Computed values

formula  method  remark  VBM of the bottom layer relative to the top layer [eV]
1L-MgBr2/1L-WTe2  r2SCAN+rVV10 with HSE06 band edges  this method failed a lab check: barrier for holes  3.40
1L-Mo0.75W0.25Se2/1L-PtS2  r2SCAN+rVV10 with HSE06 band edges  this method failed a lab check: barrier for holes  -1.29
CaFI on ZrS2  r2SCAN+rVV10 with HSE06 band edges  this method failed a lab check: barrier for holes  0.0555
1L-ZrSe2/1L-BiClTe  r2SCAN+rVV10 with HSE06 band edges  this method failed a lab check: barrier for holes  -0.0315